First-principles data

WC gives monoclinic titanium molybdenum sulfide (TiMoS3) in P21/m (-1.5% biaxial strain in the (001) plane) an electronic density of states near the Fermi level (within about 0.2 eV) of 0.357 states/eV per atom.
DFT-PBEsol gives VMoN2 in P-3m1 an electronic density of states near the Fermi level (within about 0.2 eV) of 0.483 states/eV per atom and a mean Fermi velocity ⟨vF⟩ of 4.873 10⁵ m/s.
DFT (r2SCAN) predicts that orthorhombic ZnSnPBi in Pmm2 has an electronic density of states near the Fermi level (within about 0.2 eV) of 0.145 states/eV per atom.
MS2 predicts that trigonal platinum rhenium selenide (PtReSe4) in P3m1 (at 1.5 GPa) has an electronic density of states near the Fermi level (within about 0.2 eV) of 0.531 states/eV per atom, a spin polarisation in the vicinity of the Fermi level of 80.07 % and a maximum local spin moment of 0.809 μB.
DFT (r2SCAN) predicts that a freestanding sheet of Ti2S3Se (remark: doubtful) has an electronic density of states near the Fermi level (within about 0.2 eV) of 0.099 states/eV per atom.
DFT-PBE gives monoclinic hafnium zirconium cobalt phosphide (HfZrCoP) in Pm an electronic density of states near the Fermi level (within about 0.2 eV) of 0.783 states/eV per atom.
DFT (LDA) gives tetragonal BaTaPO2 in P4/mmm an electronic density of states near the Fermi level (within about 0.2 eV) of 0.206 states/eV per atom.
DFT-PBE predicts that CuBiO2 in P4mm (at 8 GPa) has an electronic density of states near the Fermi level (within about 0.2 eV) of 0.165 states/eV per atom and a mean Fermi velocity ⟨vF⟩ of 5.545 10⁵ m/s.
DFT (r2SCAN) predicts that rhombohedral mercury lead oxide (HgPbO3) in R32 (+2% biaxial strain in the (0001) plane) (remark: doubtful) has an electronic density of states near the Fermi level (within about 0.2 eV) of 0.092 states/eV per atom.
optB88-vdW gives tetragonal LaBC in I4mm an electronic density of states near the Fermi level (within about 0.2 eV) of 0.466 states/eV per atom and a mean Fermi velocity ⟨vF⟩ of 2.479 10⁵ m/s.
DFT-PBE predicts that hexagonal SiGe in P63/mmc has an electronic density of states near the Fermi level (within about 0.2 eV) of 0.371 states/eV per atom, a mean Fermi velocity ⟨vF⟩ of 11.13 10⁵ m/s, a Voigt–Reuss–Hill shear modulus of 26.58 GPa, a Hill-averaged Young's modulus of 70.94 GPa, a relative energy vs. the Imm2 polymorph of 332.2 meV atom⁻¹ and an isotropic Poisson ratio (VRH) of 0.335.
r2SCAN+SOC gives tetragonal strontium zinc osmium oxide (SrZnOsO4) in I4mm an electronic density of states near the Fermi level (within about 0.2 eV) of 0.399 states/eV per atom.
DFT-PBE gives orthorhombic nickel germanide (+3.38% shear strain between [001] and [010]) (remark: doubtful: the k-mesh, or the interpolation on it, may be too coarse) an electronic density of states near the Fermi level (within about 0.2 eV) of 0.317 states/eV per atom.
DFT (LDA) predicts that trigonal platinum tin selenide (PtSnSe4) in P-3m1 has an electronic density of states near the Fermi level (within about 0.2 eV) of 0.210 states/eV per atom.
LAK gives orthorhombic tungsten titanium silicide (WTiSi2) in Pmc21 an electronic density of states near the Fermi level (within about 0.2 eV) of 0.644 states/eV per atom.
DFT-PBEsol predicts that monoclinic vanadium platinum telluride (VPtTe4) in P2/m (-2.4% biaxial strain in the (001) plane) has an electronic density of states near the Fermi level (within about 0.2 eV) of 0.540 states/eV per atom, a spin polarisation in the vicinity of the Fermi level of 39.93 %, a maximum local spin moment of 1.550 μB, a strain-induced change in total energy of 5.628 meV atom⁻¹ and a ⟨σ∥⟩ (tension positive) of -1.547 GPa.